With DFT-PBE, we obtain for rhombohedral Al3InSb3As (R3m) (remark: doubtful) a static dielectric constant of 16.3.
Calculations on the (101) facet of tetragonal bismuth oxyselenide (I4/mmm) (film thickness 11.0 Å) with DFT-PBE yield a CBM depth below vacuum of 3.08 eV.
Calculations on neutral zirconium on the hafnium site (Zr_Hf) in trigonal Hf2ZrC3 (P-3m1) (24-atom supercell, referenced to the pure elements) with DFT-PBEsol yield an E_form of 0.21 eV.
With DFT-PBEsol, we obtain for tetragonal HgIn2 (I4/mmm) a density of electronic states g(E) within roughly 0.2 eV on either side of the Fermi level of 0.425 states/eV per atom and a Fermi velocity averaged over the Fermi surface of 12.53 10⁵ m/s.
Calculations on tetragonal Zn2SeS (P-4m2) with Stillinger-Weber (force field) yield a B_0 of 84 GPa.
With DFT-r2SCAN, we obtain for orthorhombic Cu2BiSbS4 (Pmn2_1) a harmonic average of the effective mass of holes over crystal directions of 5.110 m0 and an enthalpy of mixing ΔH_mix from the Pnma end members CuBiS2 and CuSbS2 of 1.405 meV/atom.
Calculations on BiSb3 (Fm-3m) with PET-OMat-S (machine-learned potential) yield a B_0 of 56 GPa.
Calculations on monoclinic HfZr4N5 (C2/m) with DFT-PBEsol yield a cell length a of 5.557 Å, a length of lattice vector b of 3.210 Å and a lattice parameter c of 13.26 Å.